Li(NH3)I in Cmc21 was studied in r2SCAN+rVV10, where its layer thickness d (between outermost atomic centres) equals 6.25 Å, its bulk interlayer spacing equals 7.10 Å and its shortest distance between atoms in adjacent layers equals 2.85 Å.
monoclinic NiTiSnSe3 in #11 was studied in r2SCAN+rVV10, where its layer thickness d (between outermost atomic centres) equals 4.75 Å, its bulk interlayer spacing equals 6.76 Å and its shortest distance between atoms in adjacent layers equals 3.50 Å.
BiCdI in P21/m was studied in r2SCAN+rVV10, where its layer thickness d (between outermost atomic centres) equals 3.47 Å, its bulk interlayer spacing equals 5.09 Å and its shortest distance between atoms in adjacent layers equals 3.98 Å.
Within r2SCAN+rVV10, tetragonal HfCuBi in #139 is found to have a layer thickness d (between outermost atomic centres) of 9.11 Å, a monolayer strain on release from the crystal of 0.0 %, a bulk interlayer spacing of 13.31 Å and a shortest distance between atoms in adjacent layers of 4.19 Å.